Simulation summary

α-cristobalite SiO2(101) with 4.9 single silanols per nm², reaction O-Hf(OiPr)3* + H2O → O-Hf(OH)(OiPr)2* + iPrOH (co-reactant's ligand exchange; following O-H* + Hf(OiPr)4 → O-Hf(OiPr)3* + iPrOH; the grafted Hf is bonded to one O and one OH of the surface), 1.63 nm² cell
functional: transition-state theory on ωB97M-V//r²SCAN+rVV10
remark: r2SCAN+rVV10 missed its lab check on barriers; the products lie above the transition state; the reference surface relaxed to a lower form
log10 of the reaction rate per free site in s⁻¹ from the gas at 1 Torr and 400 °C: 4.8
log k (base 10, s⁻¹) referenced to the adsorbed state, T = 100 °C: 7.0
log k (base 10, s⁻¹) referenced to the adsorbed state, T = 200 °C: 8.2
log k (base 10, s⁻¹) referenced to the adsorbed state, T = 300 °C: 8.9
log k (base 10, s⁻¹) referenced to the adsorbed state, T = 400 °C: 9.5

Si(111) with one F bonded to every outermost Si atom, etch step (*Si)3Si• + HCl(g) → (*Si)3SiCl + H(g) (the dangling bond taking Cl from HCl), A = 1.15 nm² per surface cell
functional: transition-state theory on r²SCAN+rVV10
remark: this method missed its lab check on barriers; semilocal DFT tends to lower or remove radicals' barriers
log10 of the reaction rate per free site (s⁻¹) from the gas at 1 Torr and 25 °C: -3.9
log10 of the reaction rate per free site (s⁻¹) from the gas at 1 Torr and 250 °C: -0.5
log10 of the reaction rate per free site (s⁻¹) from the gas at 1 Torr and 600 °C: 1.6
common logarithm of the elementary-step rate constant in s⁻¹ at 25 °C, referenced to the adsorbed state: 1.6
common logarithm of the elementary-step rate constant in s⁻¹ at 250 °C, referenced to the adsorbed state: 6.4

hydrogen-terminated Ge(110) surface, reaction SnCl2(g) + H* → SnHCl2* (insertion in a surface bond) at a surface Ge atom, lateral cell area of 1.36 nm²
functional: transition-state theory on HSE06-D3(BJ)//r²SCAN+rVV10 with a ωB97M-V cluster correction
remark: not checked against measurements
log10 of the reaction rate per free site in s⁻¹ from the gas at 1 Torr and 300 °C: -7.0
log10 of the reaction rate per free site in s⁻¹ from the gas at 1 Torr and 400 °C: -5.7
log10 of the reaction rate per free site in s⁻¹ from the gas at 1 Torr and 500 °C: -4.8
log k (base 10, s⁻¹) referenced to the adsorbed state, T = 300 °C: -1.0
log k (base 10, s⁻¹) referenced to the adsorbed state, T = 400 °C: 1.0
log k (base 10, s⁻¹) referenced to the adsorbed state, T = 500 °C: 2.5

4H-SiC(0001) with all surface Si atoms passivated by one OH each, etch step (*C)3Si(OH) + HCl(g) → (*C)2SiCl(OH) + *CH (HCl breaking the Si-C back bond), 0.98 nm² slab model
functional: transition-state theory on rev-vdW-DF2//r²SCAN+rVV10
remark: r2SCAN+rVV10 missed its lab check on barriers; on the hexagonally stacked one of this polytype's two terraces
log10 of the reaction rate per free site in s⁻¹ from the gas phase at 1 Torr and 25 °C: -56.3
log10 of the reaction rate per free site in s⁻¹ from the gas phase at 1 Torr and 250 °C: -31.3
log10 of the reaction rate per free site in s⁻¹ from the gas phase at 1 Torr and 600 °C: -17.9
decadic logarithm of the barrier-crossing rate constant in s⁻¹ from the adsorbed state at 25 °C: -50.9
decadic logarithm of the barrier-crossing rate constant in s⁻¹ from the adsorbed state at 250 °C: -24.1
decadic logarithm of the barrier-crossing rate constant in s⁻¹ from the adsorbed state at 600 °C: -9.9

β-Si3N4(0001) slab capped with 6.0 OH/nm² and 6.0 NH/nm², etch step (*N)2(*NH)SiF + HF(g) → (*N)2SiF2···*NH2 (HF adding across the Si-N back bond (to *NH), with a neighbouring group of the surface as the proton's relay), 1.50 nm² slab model
functional: transition-state theory on RPBE//r²SCAN+rVV10
remark: r2SCAN+rVV10 missed its lab check on barriers; the surface is metastable, as it has a lower form
log10 of the reaction rate per free site in s⁻¹ from the gas phase at 1 Torr and 25 °C: -17.2
log10 of the reaction rate per free site in s⁻¹ from the gas phase at 1 Torr and 250 °C: -9.0
log10 of the reaction rate per free site in s⁻¹ from the gas phase at 1 Torr and 600 °C: -4.6
decadic logarithm of the barrier-crossing rate constant in s⁻¹ from the adsorbed state at 25 °C: -10.7
decadic logarithm of the barrier-crossing rate constant in s⁻¹ from the adsorbed state at 250 °C: -1.0

Si(001)-(2×1):H surface, apart from the reacting sites, reaction SbH3(g) → SbH2* + H* (dissociative adsorption) at the two atoms of one dimer (bare Ge and bare Ge), lateral cell area of 2.36 nm²
functional: transition-state theory on HSE06-D3(BJ)//r²SCAN+rVV10 with a CCSD(T) cluster correction
remark: r2SCAN+rVV10 missed its lab check on barriers
log10 of the reaction rate per free site in s⁻¹ from the gas at 1 Torr and 400 °C: 3.0
log10 of the reaction rate per free site in s⁻¹ from the gas at 1 Torr and 600 °C: 2.8
log10 of the reaction rate per free site in s⁻¹ from the gas at 1 Torr and 800 °C: 2.7
log10 of the reaction rate per free site in s⁻¹ from the gas at 1 Torr and 1000 °C: 2.7
log k (base 10, s⁻¹) referenced to the adsorbed state, T = 400 °C: 7.6
log k (base 10, s⁻¹) referenced to the adsorbed state, T = 600 °C: 8.6

fluorinated α-Al2O3(0001), with 15.3 F per nm², ligand transfer F* + BCl3 → Cl* + BFCl2, which hands Cl to a top Al atom (originally bonded to 3 O and 3 F), 1.37 nm² cell
functional: transition-state theory on r²SCAN+rVV10
remark: this method missed its lab check on barriers; a surface atom is also pulled from its site
log10 of the reaction rate per free site (s⁻¹) from the gas at 1 Torr and 150 °C: -27.8
log10 of the reaction rate per free site (s⁻¹) from the gas at 1 Torr and 250 °C: -22.1
log10 of the reaction rate per free site (s⁻¹) from the gas at 1 Torr and 350 °C: -18.2
common logarithm of the elementary-step rate constant in s⁻¹ at 150 °C, referenced to the adsorbed state: -20.1
common logarithm of the elementary-step rate constant in s⁻¹ at 250 °C, referenced to the adsorbed state: -13.9
common logarithm of the elementary-step rate constant in s⁻¹ at 350 °C, referenced to the adsorbed state: -9.8

otherwise H-covered GaN(0001), reaction GaCH3(g) + NH2* → NH(GaH(CH3))* (insertion in a surface bond) at a surface Ga atom, H on three top atoms in four, a neighbouring Ga bears H, 1.05 nm² cell
functional: transition-state theory on HSE06-D3(BJ)//r²SCAN+rVV10
remark: not checked against measurements; a higher saddle may lie on the way; the surface rearranged as it relaxed
log10 of the reaction rate per free site in s⁻¹ from the gas at 1 Torr and 1100 °C: 3.4
log k (base 10, s⁻¹) referenced to the adsorbed state, T = 700 °C: -0.1
log k (base 10, s⁻¹) referenced to the adsorbed state, T = 900 °C: 2.1
log k (base 10, s⁻¹) referenced to the adsorbed state, T = 1100 °C: 3.7